Simulation summary

We ran PBEsol ΔSCF on r2SCAN+rVV10 geometries on a surface Ta atom (bonded to 5 N and H, and to C of the adsorbate; 0.7 Å below the adsorbate-free surface's top heavy atom) beside intact adsorbed SiMe2(NMe2)2 on clean, distorted cubic TaN(100) surface (θ = 0.65 nm⁻²) (remark: its lab check passed, but had no case like this; the thin slab distorts; the surface is metastable, as it has a lower form; partly dissociated, with a bond stretched by over 18%; the slab is probably too thin, so it may be 0.4 eV off) and found that its Ta 4f7/2 binding energy shift relative to the substrate peak is -0.22 eV.